DFT results

At the r²SCAN level, BaCaZr2O6 (I-42m) shows a calculated density of 5.424 g/cm^3, a mean nearest-neighbour distance of 2.203 Å, an a of 5.769 Å, a cell length c of 8.387 Å and a mean Ca-site bond distance (CN = 8) of 2.676 Å.
At the GGA-PBE level, Zn<sub>4</sub>SbAs (P4mm) shows a calculated density of 6.423 g/cm^3, a mean nearest-neighbour distance of 2.718 Å, an a of 4.208 Å, a cell length c of 6.691 Å and an average Zn-site bond length (first coordination sphere) of 2.941 Å.
According to GGA-PBE, Ga2AlInSe6 (Cm) has a calculated density of 4.704 g/cm^3, a mean nearest-neighbour distance of 2.467 Å, an a of 19.12 Å, a lattice constant b of 3.828 Å, a cell length c of 7.399 Å and a β (conventional cell) of 100.2 degrees.
According to GGA-PBEsol, AlIn<sub>2</sub>As<sub>3</sub> (P3m1) has a calculated density of 5.052 g/cm^3, a mean nearest-neighbour distance of 2.542 Å, an a of 4.208 Å, a cell length c of 10.32 Å and a mean Al-site bond distance (CN = 4) of 2.513 Å.